Q: What does transition-state theory on PBEsol give for an Os adatom on Pd(100) (remark: the same calculation in r2SCAN+rVV10 missed its lab check on barriers; the adatom is metastable, as it's lower once it enters or rearranges the surface; the prefactor is assumed, and may be tenfold off)?
A: The single-path rate of place exchange between adatom and surface atom at 25 °C is 8.6e+09 s⁻¹, the single-path rate of place exchange between adatom and surface atom at 100 °C is 2.8e+10 s⁻¹ and the single-path rate of place exchange between adatom and surface atom at 250 °C is 1e+11 s⁻¹.

Task: estimate the transition-state theory on RPBE result for a single Co adatom on Al(111) under 3% of biaxial tension (remark: not checked against measurements; the adatom is metastable, as it's lower once it enters or rearranges the surface; it's partly embedded in the top layer; the prefactor is assumed, and may be tenfold off; only a scale, as the barrier is under 3 kT).
Answer: single-path rate of place exchange between adatom and surface atom at 25 °C 6.2e+12 s⁻¹, single-path rate of place exchange between adatom and surface atom at 100 °C 7.8e+12 s⁻¹, single-path rate of place exchange between adatom and surface atom at 250 °C 1.1e+13 s⁻¹ and single-path rate of place exchange between adatom and surface atom at 400 °C 1.4e+13 s⁻¹

Task: estimate the transition-state theory on r2SCAN+rVV10 result for a Cu adatom on Pt(100) (remark: this method missed its lab check on barriers; the prefactor is assumed, and may be tenfold off).
Answer: single-path rate of place exchange between adatom and surface atom at 25 °C 0.14 s⁻¹, single-path rate of place exchange between adatom and surface atom at 100 °C 70 s⁻¹, single-path rate of place exchange between adatom and surface atom at 250 °C 84000 s⁻¹ and single-path rate of place exchange between adatom and surface atom at 400 °C 4.3e+06 s⁻¹

Task: estimate the transition-state theory on r2SCAN+rVV10 result for a single adsorbed titanium atom on (111)-oriented gold strained 3% in biaxial tension (remark: not checked against measurements; the adatom is metastable, as it's lower once it enters or rearranges the surface; functionals disagree on its spin; the prefactor is assumed, and may be tenfold off; only a scale, as the barrier is under 3 kT).
Answer: single-path rate of place exchange between adatom and surface atom at 100 °C 2.9e+11 s⁻¹, single-path rate of place exchange between adatom and surface atom at 250 °C 6.2e+11 s⁻¹ and single-path rate of place exchange between adatom and surface atom at 400 °C 9.5e+11 s⁻¹

Q: What does transition-state theory on r2SCAN+rVV10 give for an isolated Ni adatom on Cu(110) under 1.5% biaxial compressive strain (remark: not checked against measurements; the prefactor is assumed, and may be tenfold off)?
A: The single-path rate of place exchange between adatom and surface atom at 25 °C is 7.8e+07 s⁻¹, the single-path rate of place exchange between adatom and surface atom at 100 °C is 7.2e+08 s⁻¹, the single-path rate of place exchange between adatom and surface atom at 250 °C is 9.1e+09 s⁻¹ and the single-path rate of place exchange between adatom and surface atom at 400 °C is 3.7e+10 s⁻¹.

Task: estimate the transition-state theory on r2SCAN+rVV10 result for a single W adatom on Ir-substituted Ta(110) (Ir in 1/4 of the top layer) (remark: not checked against measurements; the added element's arrangement is assumed; the prefactor is assumed, and may be tenfold off).
Answer: single-path rate of place exchange between adatom and surface atom at 25 °C 5.4e-10 s⁻¹, single-path rate of place exchange between adatom and surface atom at 100 °C 1.4e-05 s⁻¹, single-path rate of place exchange between adatom and surface atom at 250 °C 1.4 s⁻¹ and single-path rate of place exchange between adatom and surface atom at 400 °C 860 s⁻¹